Simulation summary

With GGA-PBEsol, we obtain for Nb$_2$IrCu (#123) an elastic modulus C$_{33}$ of 278.2 GPa, an elastic modulus C$_{44}$ of 118.4 GPa, a directionally averaged bare plasma frequency of 6.323 eV, an in-plane Drude plasma frequency of 6.776 eV, a bare c-axis plasma frequency ω$_p$,c of 5.303 eV and a (ρλ)_avg over directions of 6.674 10⁻¹⁶ Ω m².
Calculations on CdZnGeO4 (Imma) with GW (G0W0@r2SCAN) yield a calculated energy band gap of 2.3 eV.